DFT results

We ran DFT (r2SCAN) on Nb$_{7}$Ge$_{3}$ [P2$_{1}$/m] and found that its E$_{f}$ is -0.5 eV/atom.